First-principles data

## Zr2Hf2PtSe10 (P3m1), +1.5% uniaxial strain along [11-20]
rev-vdW-DF2 results
energy relative to the unstrained cell: 1.781 meV/atom
uniaxial stress, positive in tension: 1.585 GPa

## K3RbPbP2 (R3m)
r²SCAN results
density of states within about 0.2 eV of the Fermi level: 1.046 states/eV per atom

## KMnVF6 (P312)
SCAN0 results
largest spin moment on one atom: 4.667 μB

## CrRh2Pb (I4/mmm)
r²SCAN results
density of states within about 0.4 eV of the Fermi level: 0.555 states/eV per atom
largest spin moment on one atom: 3.386 μB